At the LC-ωPBE-D3(BJ)/SMD//B3LYP-D4 level, H₂SO₄-induced splitting of Ge(OH)₃-OGe(OH)₃ (GeO₂ model cluster) at its Ge–O bond under aqueous conditions (associative route in 1 M pre-associated etchant with 3 extra explicit solvent waters) (remark: this method missed its lab check; the change with temperature is unreliable) shows a log10 of the per-bond transition state theory rate in s⁻¹ at 80 °C with 1 M preformed etchant complex of 5.1 and a log10 of the per-bond transition state theory rate in s⁻¹ at 160 °C with 1 M preformed etchant complex of 4.3. According to ωB97M-V//r2SCAN+rVV10, tricarbonyl(trimethylenemethane)ruthenium adsorbed on a full inhibitor layer of HCOOH (bound by HCOOH + OH* → CHO2* + H2O; 1.4 per nm²) on methylated amorphous SiO₂ with 2.8 Si-CH₃/nm² and 1.4 OH/nm² (model of SiOCH) (simulation cell cross-section 1.45 nm²) (remark: not checked against measurements; one patch of a glass that a learned potential made; the slab may have a lower form) has a non-dissociative adsorption energy (negative if bound) of -0.56 eV. According to ωB97M-V/C-PCM//B3LYP-D4, the aqueous cleavage of the Si-N bond of Si(NHSiH3)2F-NHSiH3 (a cluster model of silicon nitride) by HF with H3O⁺ (3 further explicit waters, etchant at 1 mol/L, its parts already together, an alternative to the lowest path found, associative path) (remark: this method missed its lab check; ωB97M-V's Si-N barriers are far below those from measured etch rates) has a maximum Gibbs energy rise from the reactants or any minimum to a later transition state at 25 °C of 42.0 kJ mol⁻¹. According to rev-vdW-DF2, CH₃C(C)CH* → CH₃CCH* + C* on Al/Ni-terminated NiAl(110) has a length of the breaking C-C bond at the TS of 2.03 Å, a magnitude of the imaginary vibrational wavenumber at the saddle point, slab kept rigid of 324 cm-1, a net QTAIM charge on the adsorbate in the transition state of -2.69 e and a zero-point vibrational energy correction to the forward reaction barrier of -0.07 eV. At the optB88-vdW on rev-vdW-DF2 geometries level, an ordered monolayer of the carboxylic acid C9H18O2 (R-COOH → RCOO* + H*, R = octyl, H* on a surface anion) on clean anatase TiO₂(101) surface (2.58 molecules/nm², 1 per cell) (remark: not checked against measurements) shows an energy of reaction per attached molecule starting from the unfunctionalised substrate and the gas (negative if downhill) of -2.23 eV. According to one-shot HSE06 on r2SCAN+rVV10 orbitals and geometries, a vacuum-separated Hf₀.₅Zr₀.₅O₂ (1̄11) slab containing 3 cation layers and constructed from the monoclinic structure (space group P21/c) (alternating Hf/Zr layers, coverage of 4 H₂O per 44 Å² surface cell on each side) (remark: not checked against measurements; some molecules are loosely bound and turn easily; sensitive to the arrangement of H) has an IE shift vs. bare film (from bulk E_v, avg. of both faces) of -1.64 eV. According to TASK, vacant N site near the junction of Si₃N₄ with the (001) surface of Si (at a depth of 2.1 Å in amorphous Si₃N₄ from interface 1, 3-fold coordinated by Si) (remark: one site in one model; one charge is only metastable; the same calculation in HSE06 missed its lab check) has an E_t − E_v (0/-1), Si of 1.18 eV. At the ωB97M-V//ωB97X-D3(BJ) level, the gas-phase dissociative ionization e⁻ + CF2=CH → C2HF⁺ + F + 2 e⁻ (parent molecule: 2,2-difluorovinyl radical) (remark: not checked against measurements) shows a thermodynamic threshold energy at 0 K of 13.71 eV.